Compound & Symmetry & Case & Functional & Remark & Result \\
\hline
wurtzite-type AlN with yttrium substituted on 8.33% of the cation sites & - & uniform switching path through layered-hexagonal, (0001) film, ε$_{biax}$ = 0%, one quasirandom Al$_{44}$Y$_4$N$_{48}$ cell & DFT-LDA & not checked against measurements & switching barrier 374.9 meV per formula unit; energy of the reversed state relative to the start, with the dopants left in place 0.5 meV per formula unit \\
octafluorocyclobutane adsorbed on hydroxylated wurtzite ZnO(0001), with 5.6 bridging OH per nm² & - & coverage 0.92 per nm², intact & HSE06-D3//r2SCAN+rVV10 & not checked against measurements; the slab has an unscreened polarization field & adsorption energy (negative if bound) -0.37 eV \\
MFM capacitor at 0 V (ferroelectric: Pca21 Hf$_{0.5}$Zr$_{0.5}$O$_2$ (111), both electrodes: Ir (111)) & - & 6 cation planes thick, ordered alloy, fcc Ir strained to fit the film, abrupt single-domain model, polarization counted from cubic fluorite, with 1/2 O removed and 1/2 F added for each outermost cation at its top interface, polarized toward the top interface, planes counted from the interface that the polarization points away from & r2SCAN+rVV10 & not checked against measurements & mean cation Bader charge in cation plane 1 2.60 e; mean cation Bader charge in cation plane 2 2.67 e; mean cation Bader charge in cation plane 3 2.67 e; mean cation Bader charge in cation plane 4 2.67 e; mean cation Bader charge in cation plane 5 2.67 e; mean cation Bader charge in cation plane 6 2.51 e \\
Ir(111) clean surface & - & reaction TiCl4 → TiCl3* + Cl* (dissociative adsorption), A = 1.02 nm² per surface cell & r2SCAN+rVV10 & not checked against measurements & adsorption energy before reaction (negative if bound) -2.37 eV; reaction energy (from the separated reactants to the product) -2.20 eV; reaction energy (from the separated reactants to the product, at the best site found) -2.26 eV \\
α-cristobalite SiO$_2$(101) slab bearing 4.9 single silanols (≡Si-OH) per square nanometer of surface & - & band of the O-C stretch of CH2 bonded to C and O (mixed with the C-C stretch of CH3 bonded to C; the 3rd highest in wavenumber of 3 such; one mode per cell) at the reacting site after the step O-H* + Hf(OEt)4 → O-Hf(OEt)3* + EtOH, in-plane cell area of 1.6 nm² & rev-vdW-DF2 & the product may have lower forms & mean length of the stretching bonds 1.428 Å \\
zinc-blende GaAs & F-43m & C on As's site next to a vacancy of Ga, net spin 1 μB at charge -1 and 2 μB at charge -2, in a metastable form at charge -1 & HSE06 hybrid DFT & may be a broken-symmetry spin state; the pair isn't bound at some charges & mass-weighted displacement ΔQ between the charge states (-1/-2) 3.66 amu^½ Å; largest displacement of an atom between the charge states (-1/-2) 0.30 Å \\
near-interfacial N_i defect in a SiO$_2$/Si$_3$N$_4$ stack & - & 1.7 Å from interface 1 in a-SiO$_2$, bonded to 3 Si for q = +1 and to 2 Si for q = -3 & HSE06 hybrid DFT & one site in one model; the defect moves or rebonds away from this site; this method missed its lab check & isotropic O-17 hyperfine coupling of the atom with the most spin (charge state 0) -46.7 MHz \\
amorphous In-Ga-Zn-O (In:Ga:Zn = 1:4:1) & - & O atom (of a hydroxyl; neighbours Ga at 1.91 Å (which has 4 O), Ga at 1.93 Å (5 O); H at 0.983 Å; 0.98 Å from the defect) at interstitial H (charge +1; as a hydroxyl; nearest metals Ga at 2.4 Å, Ga at 2.4 Å, Ga at 2.8 Å, Zn at 2.9 Å and Ga at 3.0 Å) & LAK with a full core hole on r2SCAN geometries & such values missed their lab check; a learned potential made the glass & shift of the onset of the O K-edge absorption (relative to the same atom without the defect) 1.51 eV; shift of the centroid of the O K-edge absorption (relative to the same atom without the defect) 0.84 eV \\
amorphous gallium-zinc oxide (1:1 Ga:Zn) & - & O atom (bonded to 1 Ga and 3 Zn; 3.90 Å from the defect) at interstitial H (charge -1; as a hydroxyl; nearest metals Ga at 2.5 Å, Zn at 2.6 Å, Zn at 2.7 Å, Ga at 2.7 Å and Ga at 3.6 Å) & r2SCAN meta-GGA & not checked against measurements; a learned potential made the glass; metals trap two of the electrons; includes a lasting rearrangement of the glass; without the cell's charged background, about 0.2 eV higher per unit of positive charge; with the core hole its sign may differ & initial-state O 1s binding-energy shift (relative to its element's mean in the defect-free film) 0.01 eV; initial-state O 1s binding-energy shift (relative to the same atom without the defect) 0.60 eV \\
cubic CoSi$_2$ & Fm$\bar{3}$m & one O atom captured by the Si monovacancy, O coordination: 1 Si + 2 Co & r2SCAN meta-GGA & not checked against measurements & binding energy of interstitial O to the vacancy (positive if they attract, without zero-point energy) 0.42 eV; binding energy of interstitial O to the vacancy (positive if they attract, with zero-point energy) 0.42 eV \\
O vacancy near the interfaces of HfO$_2$ over SiO$_2$ on Si(001) & - & within amorphous SiO$_2$, 0.8 Å from interface 3 (second SiO$_2$/HfO$_2$ boundary), site bound to 2 Hf + 1 Si & HSE06 hybrid DFT & one site in one model; the defect moves or rebonds away from this site & net spin moment (charge state 0) 0.00 μB; shortest distance across the vacancy, Hf-Hf (charge state 0) 3.36 Å \\
antipolar orthorhombic (Pbca) Hf0.25Zr0.75O2 with Sr on 6.25% of the cation sites and compensating vacancies on 3.12% of the O sites & - & stress-free, one quasi-random Zr23Hf7Sr2O62 cell & r2SCAN meta-GGA & not checked against measurements & shortest edge of the pseudocubic cell 5.042 Å; middle edge of the pseudocubic cell 5.142 Å; longest edge of the pseudocubic cell 5.288 Å \\